Within rMS-RPBEl, TaNb2Mo5 (I4/mmm) is found to have a cell volume per atom of 16 Å^3/atom.

Ga5AlP4Sb2 (Pmm2, #25) was studied in PBEsol, where its cell volume per atom equals 23 Å^3/atom.

Within vdW-DF-cx, Sr2CdBr6 (P-31m, #162) (at a pressure of 1.5 GPa) is found to have a cell volume per atom of 32 Å^3/atom.

Cu2CdGeS2Se2 (Fmm2, #42) was studied in rev-vdW-DF2, where its cell volume per atom equals 22 Å^3/atom.